First-principles data

With DFT (r2SCAN), we obtain for Pt5Si3Zr2 (Cmc2_1) a Bader volume averaged over Zr sites of 13.0 Å^3, a Bader volume averaged over Pt sites of 20.4 Å^3 and a Bader volume averaged over Si sites of 10.4 Å^3. Calculations on GaPt5Zn2 (Pbam) with DFT (r2SCAN) yield a formation energy of -0.56 eV/atom. With DFT (r2SCAN), we obtain for La6FeGe2S14 (P3) a bulk-to-shear modulus ratio of 2.40, a longitudinal wave speed c_L of 4.67 km s⁻¹, a shear-wave speed c_s of 2.42 km s⁻¹, a Debye-averaged speed of sound of 2.71 km s⁻¹, a Debye temperature of 281 K and a minimum lattice thermal conductivity κ_min of 0.64 W m-1 K-1. With DFT (r2SCAN), we obtain for Ag2Al2Cu3 (C2/m) a mean net atomic charge of Cu from Bader analysis of -0.49 e, a mean net atomic charge of Ag from Bader analysis of -0.56 e and a mean net atomic charge of Al from Bader analysis of 1.30 e. Calculations on F2NbS2 (P-1) with r2SCAN+rVV10 yield a G of 23.8 GPa, a Young modulus of 60.2 GPa, a Poisson's ratio ν of 0.26, a mass per unit volume of 3.91 g cm⁻³, a bulk modulus −V(∂P/∂V) of 28.9 GPa and a universal anisotropic index of 7.5. With DFT (r2SCAN), we obtain for Fe4NbNi15 (P4/mmm) a N(E_F) of 0.57 per eV per atom. With hybrid DFT (HSE06), we obtain for YIG (Y3Fe5O12) (Ia-3d) a maximum absolute site-projected moment within Fe spheres of 4.03 Bohr magnetons. Measurements on it find an ordered moment of 3.75 μB (garnet, for Fe, octahedral (a) site, polarized neutron diffraction). Calculations on Cu7Au4Ge (P-1) with DFT (r2SCAN) yield a N(E_F) of 0.31 per eV per atom.